Within DFT (r2SCAN), La2Pt3AgGa4 (space group P-4m2, #115) is found to have a plasma energy ħω_p of 4.24 eV, an RMS Fermi velocity of 4.82 ×10⁵ m/s, a ρ0λ product of 13.9 ×10⁻¹⁶ Ω m², a lowest plasma frequency ωp of 2.60 eV, a largest principal plasma frequency of 4.86 eV and a ρλ along the most favorable axis of 10.6 ×10⁻¹⁶ Ω m². Fe3Ir (space group Pmmn) was studied in DFT (r2SCAN), where its mean Bader effective charge QB of Fe equals 0.40 e and its mean Bader effective charge QB of Ir equals -1.20 e. Within DFT (r2SCAN), In6Ga7 (space group R-3m, #166) is found to have a C_abs/V of a small sphere in water (400–700 nm) of 2.6 μm²/μm³ and a C_abs/V of a small sphere in water (700–1350 nm) of 0.67 μm²/μm³. Within DFT (r2SCAN), NiCu3Al6 (space group P3m1, #156) is found to have a ħω_p (intraband, unscreened) of 5.54 eV, a minimum unscreened ħω_p over polarizations of 4.61 eV, a first (lowest) plasmon energy of 16.42 eV, a solar absorptivity of the opaque material of 42 %, a daylight transmission at 10 nm thickness of 17 % and a width of the hyperbolic region of 0.00 eV. C8H14N4O4 (space group P-1, #2) was studied in r2SCAN+rVV10, where its hole effective mass at 2° from the c axis equals 13 m0 and its hole effective mass mh* at 3° to the [1−10] axis equals 41 m0. La2InSn (space group Amm2, #38) was studied in DFT (r2SCAN), where its mean atoms-in-molecules (AIM) basin volume for La equals 27.6 Å3, its mean atoms-in-molecules (AIM) basin volume for In equals 36.3 Å3 and its mean atoms-in-molecules (AIM) basin volume for Sn equals 39.2 Å3. RbTiICl4 (space group C2/m, #12) was studied in r2SCAN+rVV10, where its calculated direct band gap equals 2.00 eV and its calculated electronic band gap Eg with SOC included equals 1.81 eV. CrPd12Sn3 (space group P4/mmm, #123) was studied in DFT (r2SCAN), where its number of electrons in occupied 3d states per Cr atom equals 4.8, its DOS-weighted average of E − EF over occupied Cr 3d states equals -1.83 eV, its number of electrons in occupied 4d states per Pd atom equals 9.4, its DOS-weighted average of E − EF over occupied Pd 4d states equals -2.79 eV, its number of electrons in occupied 5s states per Sn atom equals 1.4 and its DOS-weighted average of E − EF over occupied Sn 5s states equals -7.70 eV. Within DFT (r2SCAN), SrLaAu2 (space group P4/mmm, #123) is found to have a daylight transmission at 10 nm thickness of 54 %, a width of the hyperbolic region of 0.00 eV and an average interband contribution to Im(ε) in the 800–2500 nm range of 17. Within DFT (r2SCAN), YMg2Al (space group F-43m, #216) is found to have a density of states at the Fermi energy of 0.25 per eV per atom. C20H28CoN4O12 (space group P-1, #2) was studied in r2SCAN+rVV10, where its mean atoms-in-molecules (AIM) basin volume for N equals 14.4 Å3, its mean atoms-in-molecules (AIM) basin volume for H equals 3.7 Å3, its mean atoms-in-molecules (AIM) basin volume for Co equals 9.1 Å3, its mean atoms-in-molecules (AIM) basin volume for C equals 9.4 Å3 and its mean atoms-in-molecules (AIM) basin volume for O equals 17.1 Å3. Within DFT (r2SCAN), Rh4Zn3Si (space group I4/mmm) is found to have a mean atoms-in-molecules (AIM) basin volume for Rh of 15.8 Å3, a mean atoms-in-molecules (AIM) basin volume for Zn of 10.2 Å3 and a mean atoms-in-molecules (AIM) basin volume for Si of 10.3 Å3. Within r2SCAN+rVV10, In3SnTe4 (space group I4/mmm) is found to have a plasma energy ħω_p of 4.75 eV, an RMS Fermi velocity of 8.36 ×10⁵ m/s, a ρ0λ product of 19.2 ×10⁻¹⁶ Ω m², a lowest plasma frequency ωp of 4.51 eV, a largest principal plasma frequency of 5.18 eV and a ρλ along the most favorable axis of 17.6 ×10⁻¹⁶ Ω m². Zr2NiIr3Si4 (space group P-4m2, #115) was studied in DFT (r2SCAN), where its bulk modulus K equals 209 GPa. BaAg2S2 (space group I41/amd, #141) was studied in r2SCAN+rVV10, where its calculated direct band gap equals 2.45 eV. Within DFT (r2SCAN), Mg5AgAu6 (space group Immm) is found to have an interband contribution to ε2 at 0.5 eV of 74, an interband contribution to ε2 at 0.75 eV of 29, an interband contribution to ε2 at 1 eV of 24, an interband contribution to ε2 at 1.25 eV of 24, an interband contribution to ε2 at 1.5 eV of 25 and an interband contribution to ε2 at 2 eV of 13.